DFT results

r2SCAN meta-GGA predicts that monoclinic Ti<sub>3</sub>BiTe [P2<sub>1</sub>/m, no. 11] has a K<sub>0</sub> of 61 GPa. r2SCAN meta-GGA gives orthorhombic Dy<sub>2</sub>CuS [Cmcm, no. 63] a K<sub>0</sub> of 88 GPa. r2SCAN meta-GGA predicts that Ag5Ga [C2/m] has a K<sub>0</sub> of 100 GPa. r2SCAN meta-GGA predicts that hexagonal CsTbS<sub>2</sub> [P6<sub>3</sub>/mmc, no. 194] has a K<sub>0</sub> of 45 GPa. r2SCAN+rVV10 predicts that orthorhombic Ca<sub>3</sub>Bi<sub>4</sub> [Cmcm, no. 63] has a K<sub>0</sub> of 40 GPa. r2SCAN meta-GGA predicts that Mo2CrIr5 [Amm2] has a K<sub>0</sub> of 317 GPa. r2SCAN+rVV10 predicts that orthorhombic Cu<sub>2</sub>GeTeS<sub>2</sub> [Imm2, no. 44] has a K<sub>0</sub> of 75 GPa. r2SCAN+U predicts that Al2VO5 [C2/c] has a K<sub>0</sub> of 233 GPa.